- 3-atom Rh cluster on bare C54-TiSi2(001), putative global minimum, including any reaction with the surface: PBEsol (remark: the same calculation in r2SCAN+rVV10 missed its lab check; may include a change of the surface itself; it reacts with the surface, and a lower structure may well be missing; the thin slab distorts; the surface is metastable, as it has a lower form) E_b/n relative to isolated adatoms (positive = attractive) -0.39 eV
- a 6-atom Ru cluster on Co(0001), lowest form found, unreacted with the surface: r2SCAN+rVV10 (remark: this method missed its lab check; a larger cell may hold a lower, longer shape; its magnetic state differs between methods) E_b/n relative to isolated adatoms (positive = attractive) 0.51 eV, energy to remove one atom from the cluster as an isolated adatom 0.94 eV, formation energy per atom relative to the bulk metal 1.24 eV, mean adsorption energy per atom relative to free atoms (positive = exothermic) 5.43 eV, E_4 + E_2 − E_N (adsorbed clusters, N the total number of atoms) 1.24 eV, E_3 + E_3 − E_N (adsorbed clusters, N the total number of atoms) 1.42 eV
- Bi_3 cluster on the clean m-HfO2(-111) surface, lowest-energy structure found, unreacted with the surface: PBEsol (remark: the same calculation in r2SCAN+rVV10 missed its lab check) E_b/n relative to isolated adatoms (positive = attractive) 1.29 eV, energy to remove one atom from the cluster as an isolated adatom 1.85 eV, mean adsorption energy per atom relative to free atoms (positive = exothermic) 2.34 eV
- a 3-atom Ta cluster on bare tetragonal W2N(001), of the β-Mo2N type, lowest form found, unreacted with the surface: PBEsol (remark: the same calculation in r2SCAN+rVV10 missed its lab check; rests on an intact structure that is metastable against reacting with the surface; the surface is metastable, as it has a lower form) E_b/n relative to isolated adatoms (positive = attractive) 0.49 eV, energy to remove one atom from the cluster as an isolated adatom 0.97 eV, formation energy per atom relative to the bulk metal 1.11 eV, mean adsorption energy per atom relative to free atoms (positive = exothermic) 7.82 eV
- a 6-atom Au cluster on α-cristobalite SiO2(101) with 4.9 single silanols per nm², lowest form found, unreacted with the surface: r2SCAN+rVV10 (remark: this method missed its lab check) E_b/n relative to isolated adatoms (positive = attractive) 1.88 eV, energy to remove one atom from the cluster as an isolated adatom 2.99 eV, formation energy per atom relative to the bulk metal 1.40 eV, mean adsorption energy per atom relative to free atoms (positive = exothermic) 2.42 eV, E_4 + E_2 − E_N (adsorbed clusters, N the total number of atoms) 2.03 eV, E_3 + E_3 − E_N (adsorbed clusters, N the total number of atoms) 3.53 eV
- a 4-atom W cluster on monolayer MoTe2, lowest form found, unreacted with the surface: r2SCAN+rVV10 (remark: this method missed its lab check; an atom lies within the surface; includes the cost of raising sunken adatoms to the surface; rests on an intact structure that is metastable against reacting with the surface) E_b/n relative to isolated adatoms (positive = attractive) -0.64 eV, energy to remove one atom from the cluster as an isolated adatom 1.14 eV
- a 4-atom Pd cluster on TiN(111), with a full layer of NH in the places of the next N, lowest form found, unreacted with the surface: PBEsol (remark: the same calculation in r2SCAN+rVV10 missed its lab check; an idealized termination) E_b/n relative to isolated adatoms (positive = attractive) 0.89 eV, energy to remove one atom from the cluster as an isolated adatom 1.77 eV, formation energy per atom relative to the bulk metal 1.97 eV, mean adsorption energy per atom relative to free atoms (positive = exothermic) 2.47 eV, E_2 + E_2 − E_N (adsorbed clusters, N the total number of atoms) 2.39 eV
- cluster of 3 Ti atoms on the bare (0001) surface of α-Al2O3, lowest-energy structure found, unreacted with the surface: r2SCAN+rVV10 (remark: this method missed its lab check) E_b/n relative to isolated adatoms (positive = attractive) 0.53 eV, energy to remove one atom from the cluster as an isolated adatom 0.92 eV, formation energy per atom relative to the bulk metal 0.97 eV, mean adsorption energy per atom relative to free atoms (positive = exothermic) 3.90 eV
- a 5-atom Ni cluster on bare WC(0001), ending in W, lowest form found, unreacted with the surface: r2SCAN+rVV10 (remark: this method missed its lab check) E_b/n relative to isolated adatoms (positive = attractive) 0.23 eV, energy to remove one atom from the cluster as an isolated adatom 0.41 eV, formation energy per atom relative to the bulk metal 0.07 eV, mean adsorption energy per atom relative to free atoms (positive = exothermic) 4.78 eV, E_3 + E_2 − E_N (adsorbed clusters, N the total number of atoms) 0.52 eV
- Pt_3/θ-TaN(0001)-Ta (clean surface, Ta-terminated), lowest-energy structure found, unreacted with the surface: PBEsol (remark: the same calculation in r2SCAN+rVV10 missed its lab check) E_b/n relative to isolated adatoms (positive = attractive) -0.02 eV, energy to remove one atom from the cluster as an isolated adatom 0.06 eV, formation energy per atom relative to the bulk metal -1.30 eV
- a 4-atom Ti cluster on bare GaN(10-10), lowest form found, unreacted with the surface: PBEsol (remark: the same calculation in r2SCAN+rVV10 missed its lab check; a much lower form may have been missed; rests on an intact structure that is metastable against reacting with the surface; the flat form isn't level) E_b/n relative to isolated adatoms (positive = attractive) 0.15 eV, energy to remove one atom from the cluster as an isolated adatom 0.13 eV, formation energy per atom relative to the bulk metal 0.71 eV, mean adsorption energy per atom relative to free atoms (positive = exothermic) 5.11 eV
- 6-atom W nucleus on a Rh(111) substrate, lowest-energy structure found, unreacted with the surface: r2SCAN+rVV10 (remark: this method missed its lab check; a larger cell may hold a lower, longer shape; the program warned about an electronic state; the slab's magnetism may be an artefact) E_b/n relative to isolated adatoms (positive = attractive) 0.48 eV, formation energy per atom relative to the bulk metal 1.50 eV, mean adsorption energy per atom relative to free atoms (positive = exothermic) 6.85 eV, E_4 + E_2 − E_N (adsorbed clusters, N the total number of atoms) 1.68 eV, E_3 + E_3 − E_N (adsorbed clusters, N the total number of atoms) 1.24 eV
- a 3-atom Pt cluster on Ag(111), lowest form found, unreacted with the surface: PBEsol (remark: the same calculation in r2SCAN+rVV10 missed its lab check) E_b/n relative to isolated adatoms (positive = attractive) 0.61 eV, energy to remove one atom from the cluster as an isolated adatom 1.11 eV, formation energy per atom relative to the bulk metal 1.56 eV
- a 3-atom Zn cluster on Ru(0001), lowest form found, unreacted with the surface: PBEsol (remark: the same calculation in r2SCAN+rVV10 missed its lab check) E_b/n relative to isolated adatoms (positive = attractive) 0.06 eV, energy to remove one atom from the cluster as an isolated adatom 0.16 eV, formation energy per atom relative to the bulk metal -0.45 eV, mean adsorption energy per atom relative to free atoms (positive = exothermic) 2.03 eV
- aluminum cluster (n = 2) on a bare InP(110) substrate, lowest-energy structure found, unreacted with the surface: rev-vdW-DF2 (remark: the same calculation in r2SCAN+rVV10 missed its lab check; may include a change of the surface itself; the flat form isn't level) E_b/n relative to isolated adatoms (positive = attractive) 0.10 eV, energy to remove one atom from the cluster as an isolated adatom 0.20 eV
- a 5-atom In cluster on W(110), lowest form found, unreacted with the surface: r2SCAN+rVV10 (remark: this method missed its lab check) E_b/n relative to isolated adatoms (positive = attractive) 0.24 eV, energy to remove one atom from the cluster as an isolated adatom 0.30 eV, mean adsorption energy per atom relative to free atoms (positive = exothermic) 3.58 eV, E_3 + E_2 − E_N (adsorbed clusters, N the total number of atoms) 0.48 eV